First-principles data

rutile TiO2 with 2 Al for Ti and 1 O vacancy in 8 formula units, lowest arrangement found, (101) film at +1% biaxial strain, space group P1, the ideal rutile cell's axes | GGA-PBEsol (remark: the same calculation in PBEsol on the r2SCAN+rVV10 structure missed its lab check) | optical permittivity along a 5.42 | optical permittivity along b 5.44 | optical permittivity along c 6.44